[HSE06@PBE] ZnO (zinc monoxide) (#186): calculated band gap = 2.5 eV; vs experiment: ZnO (phase not stated): band gap 3.37 eV (direct, bulk, approximate)
[GGA-PBE] HfZrSe6, two-dimensional (2D) nanosheet, +2% biaxial strain in its plane: calculated band gap = 0.5 eV
[MS2] Cs (caesium) (#229): calculated band gap = 0.0 eV; vs experiment: band gap 0 eV (bcc, a metal, no gap)
[r2SCAN+rVV10] Ni6SiS2 (#107), on the lattice of Ni6SiSe2: calculated band gap = 0.0 eV